DFT results

vitreous Si4O5N2, reaction Si-N + H2O → Si-OH + H-N of one molecule with one Si-N bond, one representative 1.73 Å bond, attacked Si coordinated by 2 O and 2 N, leaving N by 3 Si at 107° and 129° to that bond; r2SCAN on r2SCAN+rVV10 geometries (remark: the same calculation in r2SCAN+rVV10 missed its lab check on reaction energies; a learned potential made the glass; the attacked bond doesn't fully break); reaction energy ΔE referenced to the isolated molecule and the bare glass, negative if favorable 0.98 eV
surface reaction Ni(CH3N(CH3)CHCH(CH3)O)_ads → Ni_ads + CH3N(CH3)CHCH(CH3)O_ads on Ni/Si-terminated NiSi(111); r2SCAN+rVV10//rev-vdW-DF2 (remark: this method puts whole depositions too far uphill); ΔrE for separately adsorbed species -0.19 eV
W (110), bare, reaction FC6H4NH2 → C6H5FN* + H* (by N-H scission), A = 1.13 nm² per cell; optB88-vdW//r2SCAN+rVV10 (remark: not checked against measurements); reaction energy with the products still adsorbed, referenced to the separated reactants -2.97 eV
Ge(100)-(2×1):H with one H per dimer atom, reaction SiH3Me → SiH2Me* + H* (SiH3Me = methylsilane), A = 1.28 nm² per cell; r2SCAN+rVV10 (remark: not checked against measurements); reaction energy with the products still adsorbed, referenced to the separated reactants -0.20 eV
Si(110), with one H on each top Si atom, reaction Si-H* + SiHCl3 → Si-SiHCl2* + HCl, 1.25 nm² cell; rev-vdW-DF2//r2SCAN+rVV10 (remark: not checked against measurements); reaction energy with the products still adsorbed, referenced to the separated reactants 0.49 eV; net reaction energy with reactants and products at infinite separation 0.71 eV; reaction energy between isolated reactants and isolated products, surface annealed 0.61 eV; E_des of the gaseous product 0.22 eV
N2H4(ads) → 2 NH2(ads) on Rh(111) with 4.0 preadsorbed Cl atoms per nm², in-plane cell area 1.01 nm²; RPBE//rev-vdW-DF2 (remark: not checked against measurements); ΔrE for separately adsorbed species -0.91 eV
elementary step cyclo[CH(O)CH2CH2CHCHCH]* → cyclo[CCH(O)CH2CH2CHCH]* + H* on the Ru(10-11) surface; rev-vdW-DF2 (remark: not checked against measurements); ΔrE for separately adsorbed species -0.29 eV
adsorbed H2 + adsorbed F → adsorbed HF + adsorbed H over Mo(110); rev-vdW-DF2 (remark: not checked against measurements); ΔrE for separately adsorbed species 0.67 eV